DFT results

formula & symmetry & functional & remark & result \\
\hline
orthorhombic Mg₁₄NiVO₁₆ & Pmmm, No. 47 & r2SCAN+U shifted to the HSE06 gap & - & refractive index for 589 nm light polarised parallel to the a-axis 1.77; index of refraction for b-polarized light (589 nm) 1.75; n_c(589 nm) 1.75 \\
monoclinic C₁₂H₁₈N₄ & P2₁/c, No. 14 & r2SCAN+rVV10 & - & theoretical minimum direct energy gap 3.42 eV \\
monoclinic PtSnSb & P2/m, No. 10 & r2SCAN & - & bulk resistivity times mean free path along the axis where the product is largest 18.1 ×10⁻¹⁶ Ω m² \\
orthorhombic Y₃Pd₃Zn₈ & Immm, No. 71 & r2SCAN & - & real permittivity ε′ at 633 nm -10; imaginary part of the dielectric function at 633 nm 15 \\
monoclinic Au₃AlBi₂ & Pm, No. 6 & r2SCAN & - & average Bader volume per Au atom 24.4 Å^3; average Bader volume per Al atom 7.9 Å^3; average Bader volume per Bi atom 25.6 Å^3 \\
orthorhombic LaPt₂Zn₅ & Immm, No. 71 & r2SCAN & - & nearest-neighbour bond length d(Pt–Zn) 2.50 angstrom; nearest-neighbour bond length d(La–Pt) 3.11 angstrom \\
Ba2AgPtO6 & I4/m & r2SCAN & - & nearest-neighbour bond length d(Pt–O) 1.95 angstrom; nearest-neighbour bond length d(Ag–O) 2.17 angstrom; nearest-neighbour bond length d(Ba–O) 2.73 angstrom \\
V4NiPt5 & P4/mmm & r2SCAN & metallic, and in good metals electrons carry most of the heat & B/G 1.77; longitudinal sound velocity 5.17 km s⁻¹; shear wave velocity 2.93 km s⁻¹; Debye sound velocity v_D 3.26 km s⁻¹; Debye temperature (Θ_D) 404 K; minimum phonon thermal conductivity 1.1 W/m·K \\
tetragonal YRhBi₂ & P4/nmm, No. 129 & r2SCAN+rVV10 & - & average QTAIM charge of Y 1.67 e; average QTAIM charge of Rh -0.85 e; average QTAIM charge of Bi -0.41 e \\
Rb4BiPa3O12 & Im-3m & r2SCAN & - & principal component of the electric field gradient at the rubidium site -1.36 ×10²¹ V/m²; η of the EFG at Rb 0.00; abs(C_Q) for Rb 4.39 MHz; position of the highest-frequency peak in the rubidium NQR spectrum 2.19 MHz; principal component of the electric field gradient at the bismuth site 0.00 ×10²¹ V/m²; principal component of the electric field gradient at the protactinium site 20.9 ×10²¹ V/m² \\
orthorhombic HfPtZn₂ & Cmcm, No. 63 & r2SCAN & - & R(450 nm) 55 %; R(550 nm) 50 %; R(633 nm) 52 %; R(650 nm) 53 % \\
Pt3Ag & R-3m & r2SCAN & - & mean ε2 over 800–2500 nm (interband only, no Drude term) 51 \\
LaCo2GeB & I4mm & r2SCAN & - & average Bader volume per La atom 21.1 Å^3; average Bader volume per Co atom 12.4 Å^3; average Bader volume per Ge atom 19.0 Å^3; average Bader volume per B atom 11.4 Å^3 \\
VCrRuGe & F-43m & r2SCAN & - & V 3d electron count per atom (filled states) 3.8; E_F-referenced center of mass of the occupied V 3d partial DOS -2.64 eV; Cr 3d electron count per atom (filled states) 5.3; E_F-referenced center of mass of the occupied Cr 3d partial DOS -2.21 eV; Ru 4d electron count per atom (filled states) 7.5; E_F-referenced center of mass of the occupied Ru 4d partial DOS -3.40 eV \\
triclinic C₁₂H₁₉BiCl₂N₂ & P-1, No. 2 & r2SCAN shifted to the HSE06 gap+SOC & - & long-wavelength index of refraction 1.78; ε_∞ 3.17; real refractive index (589 nm) 1.83; double refraction at long wavelengths 0.108; optical birefringence at 589 nm 0.122; Abbe coefficient 22 \\
triclinic C₈H₂₂I₆N₂ & P-1, No. 2 & r2SCAN+rVV10 & - & ΔH_f -0.24 eV/atom \\
Mg4NiAu3 & P4/mmm & r2SCAN & - & theoretical band gap with SOC 0.00 eV \\
tetragonal HoNi₄As₂ & P4₂/mnm, No. 136 & r2SCAN & - & principal component of the electric field gradient at the nickel site -1.56 ×10²¹ V/m²; η of the EFG at Ni 0.01; abs(C_Q) for Ni 6.11 MHz; position of the highest-frequency peak in the nickel NQR spectrum 3.06 MHz; principal component of the electric field gradient at the arsenic site 6.71 ×10²¹ V/m²; η of the EFG at As 0.73 \\
hexagonal ordered Ta₂Ga₀.₅Al₀.₅B & P-6m2, No. 187 & r2SCAN & - & g(E_F) 0.21 per eV per atom \\
rhombohedral Mg₃RhZn₈ & R3m, No. 160 & r2SCAN & - & R(450 nm) 66 %; R(550 nm) 67 %; R(633 nm) 68 %; R(650 nm) 68 % \\
Ca2MgNi4As3 & P-4m2 & r2SCAN & - & cell volume per atom 16.3 Å3/atom \\
tetragonal ZrTiPdCu & P4mm, No. 99 & r2SCAN & - & rigidity modulus 59.5 GPa; elastic modulus (E) 156 GPa; Poisson ratio (ν) 0.31; theoretical density 7.82 g/cm³; bulk modulus (K) 140 GPa; universal anisotropy index A^U 0.60 \\
defect chalcopyrite zinc aluminum selenide & - & r2SCAN & - & average Bader volume per Zn atom 14.7 Å^3; average Bader volume per Al atom 6.3 Å^3; average Bader volume per Se atom 35.5 Å^3 \\
cubic RuIrP & F-43m, No. 216 & r2SCAN & - & real permittivity ε′ at 633 nm -7.2; imaginary part of the dielectric function at 633 nm 5.5 \\
trigonal LaScZn₂Al₂ & P-3m1, No. 164 & r2SCAN & - & abs(C_Q) for Sc 7.92 MHz; position of the highest-frequency peak in the scandium NQR spectrum 1.70 MHz; principal component of the electric field gradient at the zinc site 4.31 ×10²¹ V/m²; η of the EFG at Zn 0.00; abs(C_Q) for Zn 12.7 MHz; position of the highest-frequency peak in the zinc NQR spectrum 3.81 MHz \\
trigonal LiScSnF₆ & P312, No. 149 & r2SCAN & - & effective hole mass parallel to the ab plane 2.5 m_e; hole effective mass along c 1.1 m_e \\
orthorhombic Ti₂AuB₂ & Cmmm, No. 65 & r2SCAN & - & Fermi-level DOS projected onto Ti 3d orbitals (per eV per Ti atom) 0.62; Fermi-level DOS projected onto Au 5d orbitals (per eV per Au atom) 0.14; Fermi-level DOS projected onto B 2p orbitals (per eV per B atom) 0.078 \\
orthorhombic Ag₃Au₄Ga & Immm, No. 71 & r2SCAN & - & g(E_F) 0.28 per eV per atom \\
orthorhombic Y₂CoNiSi₄ & Amm2, No. 38 & r2SCAN & - & Fermi-level DOS projected onto Y 4d orbitals (per eV per Y atom) 0.48; Fermi-level DOS projected onto Co 3d orbitals (per eV per Co atom) 0.62; Fermi-level DOS projected onto Ni 3d orbitals (per eV per Ni atom) 0.32; Fermi-level DOS projected onto Si 3p orbitals (per eV per Si atom) 0.20 \\
monoclinic Cs₂Pa₂PuTe₆ & C2/m, No. 12 & r2SCAN+rVV10 & - & theoretical band gap E_g of the nonmetallic spin channel 2.24 eV \\
tetragonal TiMnIr₆ & P4/mmm, No. 123 & r2SCAN & - & principal component of the electric field gradient at the titanium site -0.40 ×10²¹ V/m²; η of the EFG at Ti 0.00; abs(C_Q) for Ti 2.42 MHz; position of the highest-frequency peak in the titanium NQR spectrum 0.518 MHz; principal component of the electric field gradient at the manganese site 0.39 ×10²¹ V/m²; η of the EFG at Mn 0.00 \\
cubic TiCoIrIn & F-43m, No. 216 & r2SCAN & - & elastic constant C11 250 GPa; elastic constant C12 156 GPa; elastic constant C44 99.1 GPa \\